Simulation summary

With HSE06 (partly with r²SCAN force constants) + T-matrix and Boltzmann transport, we obtain for the Nb_Si defect in elemental silicon (Si) (defect charge +1, Nb in a relaxed off-site position, scattering by free carriers excluded, 1e20 defects per cm³) (remark: the same calculation in r2SCAN missed its lab check on dopants that give free carriers; from a small supercell, whose images affect the defect strongly) a κL at 200 K of 97.6 W/mK, a κL at 400 K of 54.2 W/mK and a κL at 600 K of 39.3 W/mK. Calculations on the P_In defect in bixbyite indium sesquioxide (C2 site of the In sublattice, net charge +2, 1x10^20 defects per cm^3, ignoring scattering by free electrons and holes) with PBEsol (partly with r²SCAN force constants) + T-matrix and Boltzmann transport (remark: the same calculation in r2SCAN missed its lab check on dopants that give free carriers; the defect's scattering is probably a little low) yield a κL at 200 K of 11.2 W/mK, a κL at 400 K of 6.42 W/mK and a κL at 600 K of 4.74 W/mK. Calculations on interstitial B in 3C-SiC (space group F-43m) (charge +1, no free-carrier scattering, 1e20 defects/cm³) with PBEsol (partly with r²SCAN force constants) + T-matrix and Boltzmann transport (remark: the same calculation in r2SCAN missed its lab check on dopants that give free carriers; the defect's scattering is probably a little low; may not be converged in the phonon mesh; from a small supercell, whose images affect the defect strongly) yield a κL at 200 K of 476 W/mK, a κL at 400 K of 213 W/mK and a κL at 600 K of 142 W/mK. Calculations on Be on B's site in cubic BAs (space group F-43m) (charge -1, no free-carrier scattering, 1e20 defects/cm³) with r²SCAN + T-matrix and Boltzmann transport (remark: this method missed its lab check on dopants that give free carriers) yield a κL at 200 K of 398 W/mK, a κL at 400 K of 256 W/mK and a κL at 600 K of 192 W/mK. Calculations on the P_Ga defect in gallium monoarsenide (GaAs) (with 1 × 10²⁰ cm⁻³ of charge-neutral defects) with HSE06 (partly with r²SCAN force constants) + T-matrix and Boltzmann transport (remark: the same calculation in r2SCAN missed its lab check; from a small supercell, whose images affect the defect strongly; the force constants are rough) yield a κL at 200 K of 20.9 W/mK, a κL at 400 K of 13.4 W/mK and a κL at 600 K of 9.89 W/mK. Calculations on the F_C defect in cubic diamond (carbon) (q = -1, S = 2/2, without phonon–carrier scattering, n_def = 1×10²⁰ cm⁻³) with PBEsol (partly with r²SCAN force constants) + T-matrix and Boltzmann transport (remark: the same calculation in r2SCAN missed its lab check on dopants that give free carriers; leaves out scattering by the defect's spin or reorientation; from a small supercell, whose images affect the defect strongly) yield a κL at 200 K of 1210 W/mK, a κL at 400 K of 505 W/mK and a κL at 600 K of 421 W/mK. Calculations on the La_Mg defect in magnesium monoxide (MgO) (q = +1, n_def = 1 × 10²⁰ cm⁻³, no scattering by free carriers) with HSE06 (partly with r²SCAN force constants) + T-matrix and Boltzmann transport (remark: the same calculation in r2SCAN missed its lab check on dopants that give free carriers; the defect's scattering is probably a little low) yield a κL at 200 K of 47.5 W/mK, a κL at 400 K of 27.5 W/mK and a κL at 600 K of 19.0 W/mK. Calculations on the Mg_i defect in IGZO (ZnInGaO4) (space group #160) (ordered structure, charge state +2, phonon-carrier scattering neglected, defect concentration 1×10²⁰ cm⁻³, directionally averaged) with PBEsol (partly with r²SCAN force constants) + T-matrix and Boltzmann transport (remark: the same calculation in r2SCAN missed its lab check on dopants that give free carriers; the defect's scattering is probably a little low; the real, disordered material conducts heat much less well) yield a κL at 200 K of 29.6 W/mK, a κL at 400 K of 13.5 W/mK and a κL at 600 K of 8.81 W/mK. With PBEsol (partly with r²SCAN force constants) + T-matrix and Boltzmann transport, we obtain for C on Al's site in wurtzite AlN (space group P63mc) (charge +1, no free-carrier scattering, 1e20 defects/cm³, averaged over directions) (remark: the same calculation in r2SCAN missed its lab check on dopants that give free carriers; the defect's scattering is probably a little low) a κL at 200 K of 375 W/mK, a κL at 400 K of 155 W/mK and a κL at 600 K of 99.8 W/mK. Calculations on the arsenic monovacancy (V_As) in aluminium arsenide (AlAs) (q = +3, n_def = 1 × 10²⁰ cm⁻³, no scattering by free carriers) with HSE06 (partly with r²SCAN force constants) + T-matrix and Boltzmann transport (remark: the same calculation in r2SCAN missed its lab check on dopants that give free carriers; the defect's scattering is probably a little low; a lower structure may have been missed; this charge state may not be the stable one) yield a κL at 200 K of 28.3 W/mK, a κL at 400 K of 18.4 W/mK and a κL at 600 K of 14.4 W/mK. With r²SCAN + T-matrix and Boltzmann transport, we obtain for Mo on Al's site in zinc-blende AlP (space group F-43m) (charge +1, 2 unpaired electrons, no free-carrier scattering, 1e20 defects/cm³) (remark: this method missed its lab check on dopants that give free carriers; the defect's scattering is probably a little low; leaves out scattering by the defect's spin or reorientation) a κL at 200 K of 66.7 W/mK, a κL at 400 K of 38.3 W/mK and a κL at 600 K of 27.4 W/mK. Calculations on the Si_P defect in gallium monophosphide (GaP) (q = -1, n_def = 1 × 10²⁰ cm⁻³, no scattering by free carriers) with HSE06 (partly with r²SCAN force constants) + T-matrix and Boltzmann transport (remark: the same calculation in r2SCAN missed its lab check on dopants that give free carriers; the defect's scattering is probably a little low) yield a κL at 200 K of 153 W/mK, a κL at 400 K of 70.0 W/mK and a κL at 600 K of 43.6 W/mK. Calculations on the Sb_Ge defect in germanium (Ge) (q = +1, n_def = 1 × 10²⁰ cm⁻³, no scattering by free carriers) with PBEsol (partly with r²SCAN force constants) + T-matrix and Boltzmann transport (remark: the same calculation in r2SCAN missed its lab check on dopants that give free carriers; the host's gap nearly or wholly closes in this functional) yield a κL at 200 K of 63.0 W/mK, a κL at 400 K of 31.1 W/mK and a κL at 600 K of 20.2 W/mK. Calculations on the Zn_In defect in indium mononitride (InN) (direction-averaged, q = -1, n_def = 1e20 cm⁻³, carrier-phonon scattering not included) with HSE06 (partly with r²SCAN force constants) + T-matrix and Boltzmann transport (remark: the same calculation in r2SCAN missed its lab check on dopants that give free carriers; the defect's scattering is probably a little low) yield a κL at 200 K of 150 W/mK, a κL at 400 K of 72.2 W/mK and a κL at 600 K of 46.5 W/mK. With r²SCAN + T-matrix and Boltzmann transport, we obtain for the Ru_Ge defect in zinc-blende Ge0.5Si0.5 (ordered host, 1×10²⁰ defects per cm³ in charge state 0) (remark: this method missed its lab check; the real, disordered material conducts heat much less well) a κL at 200 K of 122 W/mK, a κL at 400 K of 66.3 W/mK and a κL at 600 K of 46.4 W/mK. Calculations on the Ni_i defect in zinc-blende boron monophosphide (with 1 × 10²⁰ cm⁻³ of charge-neutral defects) with PBEsol (partly with r²SCAN force constants) + T-matrix and Boltzmann transport (remark: the same calculation in r2SCAN missed its lab check) yield a κL at 200 K of 304 W/mK, a κL at 400 K of 162 W/mK and a κL at 600 K of 114 W/mK.